DFT results

According to GGA-PBE, rhombohedral Li$_2$VNbS$_6$ (R3, no. 146) has an atomic volume of 18.8 Å³ per atom.

At the WC level, Ni2AsBr (No. 187) shows an atomic volume of 15.5 Å³ per atom.